[RPBE on r2SCAN+rVV10 geometries] short-circuited CoSi2/o-Hf0.5Zr0.5O2/CoSi2 heterostructure (polar Pca2_1 phase, Si-terminated electrodes, all layers (001)-oriented), 8 cation planes thick, ordered alloy, fluorite-type CoSi2 strained to fit the film, abrupt single-domain model, polarization counted from cubic fluorite, with 1/2 O added and 1/2 H added for each outermost cation at its top interface (remark: not checked against measurements; the electrode is strained by up to 5.1%; an electrode reconstructed; electrons in the film probably pin an interface's barrier; such voltages were far off in lab checks, mostly with the wrong sign): built-in voltage (ΦBn,top − ΦBn,bottom)/q at D = 0 = -0.11 V